Computed values

crystal  symmetry  functional  remark  energy of mixing from V3NbCo2 and Hf3NbCo2 in the P4/mmm structure [meV/atom]
intermetallic Hf<sub>5</sub>VNb<sub>2</sub>Co<sub>4</sub>  I4/mmm, #139  r²SCAN  doubtful: the cell and its end members may not have kept one structure  -49.92